First-principles data

DFT (r2SCAN) predicts that an O atom (neighbours Ga at 1.87 Å (which has 4 O), Zn at 1.93 Å (4 O), Zn at 2.06 Å (4 O), Zn at 2.20 Å (4 O); 2.64 Å from the defect) at an O vacancy (charge +1; the missing O was bonded to 1 In, 1 Ga and 2 Zn; nearest metals Zn at 1.9 Å, Ga at 2.0 Å, In at 2.5 Å, Zn at 2.9 Å and Ga at 3.7 Å) in amorphous InGaZnO4 cooled from the melt at 3 K/ps (remark: not checked against measurements; a learned potential made the glass; this form is never the stable one in HSE06) has a contact hyperfine parameter for O-17 of -59.4 MHz, a smallest-magnitude principal component of the oxygen-17 hyperfine interaction of -48.6 MHz, a ¹⁷O HFC tensor principal value of intermediate magnitude of -48.7 MHz and a principal value of A(¹⁷O) with the largest magnitude of -81.0 MHz.